DFT results

According to PBEsol + SOC + Boltzmann transport, Ta adatom on fcc Ir(100), one per surface cell (surface area per cell: 118 Å²) (remark: the same calculation in r2SCAN missed its lab check) has a 1 - p (0 for a specular surface) of 0.476, a thickness-normalised excess resistivity Δρ·d for one surface of a thick film of 3.66 μΩ cm nm, a cross section for diffuse scattering per defect of 24.4 Å² and a rise in ρd above the clean-surface value, normalised to one defect per nm² of 1.88 μΩ cm nm.
According to PBEsol + Boltzmann transport, bcc W(100) with one adsorbed W atom per cell (161 Å² surface cell) (remark: the same calculation in r2SCAN missed its lab check; the bare face reconstructs in this cell) has a 1 - p (0 for a specular surface) of 0.696, a thickness-normalised excess resistivity Δρ·d for one surface of a thick film of 12.05 μΩ cm nm, a cross section for diffuse scattering per defect of 34.8 Å² and a rise in ρd above the clean-surface value, normalised to one defect per nm² of 6.02 μΩ cm nm.
According to r2SCAN + Boltzmann transport, bcc Mo(411) with a flat, clean surface (primitive surface cell) (remark: this method missed its lab check) has a 1 - p (0 for a specular surface) of 0.573, a one surface's contribution to (ρ − ρ_0)d in a thick film, averaged over all current directions of 7.10 μΩ cm nm, an excess resistivity × film thickness per surface, thick-film limit, for current flow along [01-1] of 8.17 μΩ cm nm, an excess resistivity × film thickness per surface, thick-film limit, for current flow along [1-2-2] of 6.02 μΩ cm nm, a diffuse scattering fraction 1 - p before relaxation (0 for specular scattering) of 0.543 and a slope of film resistivity versus inverse thickness per surface, thick-film limit, if surface scattering were fully diffuse of 12.39 μΩ cm nm.
According to LAK + Boltzmann transport, Si adatom on fcc Cu(111), one per surface cell (surface area per cell: 89 Å²) (remark: the same calculation in r2SCAN missed its lab check) has a 1 - p (0 for a specular surface) of 0.525, a thickness-normalised excess resistivity Δρ·d for one surface of a thick film of 6.16 μΩ cm nm, a cross section for diffuse scattering per defect of 28.5 Å² and a rise in ρd above the clean-surface value, normalised to one defect per nm² of 3.35 μΩ cm nm.